Simulation summary

| crystal | symmetry | case | theory | remark | result |
|---|---|---|---|---|---|
| HfVW2Si4 | Pmm2 | - | PBEsol | - | formation energy -0.25 eV per atom |
| PtCu6 | R-3m | - | r2SCAN | - | lattice constant a 2.616 Å; lattice constant c 43.49 Å; density 11.14 g/cm³; mean distance to the nearest neighbour 2.528 Å; shortest distance from Pt to its first shell of neighbours 2.616 Å; longest distance from Pt to its first shell of neighbours 2.679 Å |
| Bi2Te3 | - | nanosheet | PBE | without LO-TO splitting | highest zone-center phonon 141 cm⁻¹ |
| ordered ScGa0.5Al0.5O3 | P-6m2 | [0001] axis strained uniaxially by +1.6% | GW (G0W0@PBEsol) | - | computed band gap 5.10 eV |
| TiTaMoCo9 | P4mm | - | SevenNet-0 (machine-learned potential) | - | elastic constant C44 83.74 GPa; Poisson's ratio (Hill average) 0.370; longitudinal speed of sound in a polycrystal 5.334 km/s; transverse speed of sound in a polycrystal 2.421 km/s; elastic Debye temperature 356.9 K |
| CdIn2Se2Te2 | Aem2 | - | MACE-MPA-0 (machine-learned potential) | - | transverse speed of sound in a polycrystal 1.558 km/s; elastic Debye temperature 159.5 K |
| Nb2Mo3 | C2/m | +1% uniaxial strain along [100] | MACE-MPA-0 (machine-learned potential) | - | volume 16.6 Å³ per atom |
| TaNb2C3 | Immm | -2.25% uniaxial strain along [001] | PET-OMat-S (machine-learned potential) | - | volume 11.3 Å³ per atom |
| AuSn3 | Pm-3m | - | r2SCAN | - | volume 24.4 Å³ per atom |
| Ca3AsCl3 | Pm-3m | - | PBE+D3 | - | hole mass (harmonic mean over directions) 0.398 m_e |
| Al3InGaN5 | R3m | - | SevenNet-l3i5 (machine-learned potential) | - | shear modulus (Hill average) 108.4 GPa; Young's modulus (Hill average) 282.6 GPa; elastic constant C11 420.5 GPa; elastic constant C12 164.2 GPa; elastic constant C13 116.1 GPa; elastic constant C33 526.7 GPa |
| Al6N5Sb | Cm | - | revTPSS | - | density of states within about 0.4 eV of the Fermi level 0.104 states/eV per atom |
| ordered W0.5Mo0.5S0.25Se1.75 | Cm | +0.75% (100) biaxial strain | GFN1-xTB (tight binding) | - | volume 19.3 Å³ per atom |
| ZrGeO4 | Pmn21 | +3% biaxial strain in the (100) plane, other dimensions held | HSE06@PBE | - | computed smallest direct gap 3.275 eV |
| Fe2CoPt | Pmm2 | - | PBE+rVV10L | - | magnetic moment 1.95 μB per atom |
| Be4TiV | F-43m | +0.8% (110) biaxial strain | CHGNet 0.3.0 (machine-learned potential) | - | volume 10.4 Å³ per atom |